Simulation summary

As dangling bond (backed by one Al, one Ga and one In) with O in place of the As near the interface of Al2O3 on As-terminated In0.5Ga0.5As(001), depth 0.8 Å in In0.5Ga0.5As from interface 2, between its lower As-terminated (001) face and Al2O3 / HISS (remark: one site in one model; shallow levels aren't counted) / q(E_F = E_VBM), In0.5Ga0.5As: 0.00 e / stable charge state for the Fermi level at the In0.5Ga0.5As conduction band minimum: -2 e